1. Mn₃In₂Cl₈ (C2/m): r2SCAN+U+rVV10 Mn rms displacement from equilibrium along a, ⟨u_a²⟩^(1/2), at 298 K 0.180 Å, b-axis RMS displacement of Mn at 298 K 0.141 Å, rms thermal displacement of Mn atoms parallel to c at 298 K 0.137 Å, In rms displacement from equilibrium along a, ⟨u_a²⟩^(1/2), at 298 K 0.200 Å, b-axis RMS displacement of In at 298 K 0.208 Å, rms thermal displacement of In atoms parallel to c at 298 K 0.197 Å
2. vanadia (C2/m), at 600 K: r2SCAN+rVV10 median speed of the phonons responsible for heat conduction along the hardest heat-flow direction 2.1 km s⁻¹, median lifetime of heat-carrying phonons along the direction of lowest thermal conductivity 1.0 ps
3. Hf₃PN₆ (Cmc2₁), valence-band holes: r2SCAN+SOC (remark: The undoped crystal's own electrons and holes change the coefficient by 10 μV/K or more up to 10²¹ per cm³ at 300 K, up to 10²¹ at 600 K and up to 10²¹ at 900 K, and the second set's often at heavier doping and lower temperature too. Those values, of which some even have their sign reversed, hang on the overlap, and on giving electrons and holes the same relaxation time. r2SCAN can close a real gap. HSE06 gives these bands no gap) Seebeck coefficient (1e+18 cm⁻³ doping, 900 K) -3 uV/K, Seebeck coefficient (1e+19 cm⁻³ doping, 900 K) -3 uV/K, Seebeck coefficient (1e+20 cm⁻³ doping, 900 K) -4 uV/K, Seebeck coefficient (1e+21 cm⁻³ doping, 900 K) -8 uV/K
4. KPrSiSe₄ (P2₁): r2SCAN+rVV10 and r2SCAN electron polaron coupling constant α 2.64, electron-polaron binding energy Eb 57 meV, polaron-renormalized electron effective mass 1.9 mₑ, Fröhlich α (holes) 2.52, hole-polaron binding energy Eb 56 meV, averaged LO-phonon energy ELO 21 meV
5. Sr₂V₃O₈ (C2/m): r2SCAN+U and HSE06 wavenumber of the highest-lying longitudinal polar phonon 838 cm^-1
6. Ag₂GeS₃ (Cc): HSE06+SOC largest principal value of the undoped σ/τ tensor at 900 K 0.00076 ×10¹⁸ per Ω m s, undoped electrical conductivity over relaxation time along the second principal axis at 900 K 0.00055 ×10¹⁸ per Ω m s, σ3/τ (undoped, 900 K) 0.00050 ×10¹⁸ per Ω m s
7. double perovskite Sr₂InNbO₆ (P2₁/c), at 600 K: r²SCAN force from third-order IFCs as % of that from second-order IFCs at classical thermal displacements 22, percentage contribution of four-phonon processes to the scattering of heat-carrying phonons 17, coherence contribution to lattice thermal conductivity in percent 34
8. strontium chlorate (Fdd2), n-type conduction: HSE06+SOC Seebeck coefficient (1e+18 cm⁻³ doping, 300 K) -646 uV/K, Seebeck coefficient (1e+19 cm⁻³ doping, 300 K) -448 uV/K, Seebeck coefficient (1e+20 cm⁻³ doping, 300 K) -256 uV/K, Seebeck coefficient (1e+21 cm⁻³ doping, 300 K) -96 uV/K
9. Tl₂Ti(IO₃)₆ (R3̄), at 300 K: r²SCAN force from third-order IFCs as % of that from second-order IFCs at classical thermal displacements 16, percentage contribution of four-phonon processes to the scattering of heat-carrying phonons 13, coherence contribution to lattice thermal conductivity in percent 37
10. Ba₃BP₃O₁₂ (Ibca), at 300 K: r²SCAN a-axis κph within one 100 nm crystallite 1.0 W m-1 K-1, intragrain lattice thermal conductivity along b for a grain size of 100 nm 0.80 W m-1 K-1, phonon thermal conductivity in the c direction inside one 100 nm grain 0.65 W m-1 K-1
11. Ca₃ZnGe₅O₁₄ (P321): r²SCAN (remark: signs depend on the cell's orientation) piezoelectric strain tensor component d11 -2.4 pC/N, piezoelectric strain tensor component d14 4.2 pC/N
12. LiClO₄·H₂O (C2/c): r²SCAN average second-order on-site IFC of Li atoms 43 N/m, average second-order on-site IFC of H atoms 286 N/m, average second-order on-site IFC of Cl atoms 1344 N/m, average second-order on-site IFC of O atoms 402 N/m